| compound | space group | system | theory | result | measured |
|---|---|---|---|---|---|
| monoclinic hafnium titanate | Pc, monoclinic | (010) surface, 4.7 Å thick | HSE06 | E_vac − E_CBM 3.41 eV | - |
| Zr2Rh | I4/mcm | (101) surface, 10.5 Å film | LDA | electron work function 3.97 eV | - |
| gallium monoarsenide | - | - | LDA | theoretical E_g^dir 0.488 eV | band gap 1.4 eV (zincblende) |
| MnP-type nickel monosilicide | Pnma, orthorhombic | (100) surface, 7.7 Å thick | PBEsol | average nearest-neighbor distance 2.262 Å; film thickness (nucleus to nucleus) 6.759 Å; shortest interatomic distance 2.227 Å | - |